hybrid DFT (HSE06) gives MgPb4TeS3Se (Cm, No. 8) a theoretical band gap of 1.16 eV.